Calculated properties

crystal  functional  remark  result
Cu3NbS4 (110)/cubic GaN (110) stack  r2SCAN+rVV10  -  work of separation W_sep 0.84 J/m2; interface dipole 1.47 eV
Cmcm ZrSi2(010) on P63mc AlN(11-20)  r2SCAN+rVV10  this method failed a lab check: work of separation  work of separation W_sep 2.88 J/m2
Cu3NbSe4 (100)/Ge (100) stack  r2SCAN+rVV10  -  work of separation W_sep 0.55 J/m2; interface dipole 0.68 eV
NbAs (001)/PbSe (100) stack  r2SCAN+rVV10  this method failed a lab check: work of separation  work of separation W_sep 0.63 J/m2
NbAs (001)/Mo2N (001) stack  r2SCAN+rVV10  the work of separation and contact potential missed their lab checks  work of separation W_sep 2.05 J/m2; ΔΦ (film relative to the substrate) 0.68 eV
Mo3B2 (201)/Y3Al5O12 (110) stack  r2SCAN+rVV10  this method failed a lab check: work of separation  work of separation W_sep 1.85 J/m2
Fm-3m ZrC(100) on Fd-3m ZnAl2S4(100)  r2SCAN+rVV10  this method failed a lab check: work of separation  work of separation W_sep 0.79 J/m2
HgCdTe2 (001) [zincblende (100)]/ZnSnSb2 (100) stack  r2SCAN+rVV10  -  work of separation W_sep 0.91 J/m2; closest atomic contact across the interface 2.64 Å